Computed values

Within DFT-HSE06, triclinic B₅C₂N₅ (P1̄) is found to have a calculated direct band gap of 2.16 eV.
Within DFT-HSE06, LiGeSi3As4 (Cm) is found to have a calculated direct band gap of 2.09 eV.
Within DFT-HSE06, La3Ta3N8 (Pc) is found to have a calculated direct band gap of 0.54 eV and a calculated band gap with SOC of 0.52 eV.
Within DFT-r2SCAN, Ta6Ir5Pt2Sn4Sb3 (C2) is found to have a calculated direct band gap of 1.45 eV.
CsPb (I41/acd) was studied in DFT-HSE06, where its calculated direct band gap equals 0.76 eV and its calculated band gap with SOC equals 0.69 eV.
Within DFT-HSE06, orthorhombic SnCdAs₄ (Pnma) is found to have a calculated direct band gap of 0.07 eV.
triclinic Mg₁₁Ba₆F₃₄ (P1̄) was studied in DFT-HSE06, where its calculated direct band gap equals 9.04 eV.
cubic NbBiK₂O₆ (Fm3̄m) was studied in DFT-HSE06, where its calculated direct band gap equals 1.98 eV and its calculated band gap with SOC equals 2.00 eV.